Calculated properties

compound, space group, case, method, remark, result
MgCdSSe, Pmm2, at 1 GPa, Hartree-Fock, -, calculated smallest direct gap 8.888 eV
InAl6P7, Imm2, -, PBEsol, doubtful, mean electron effective mass 0.34 electron masses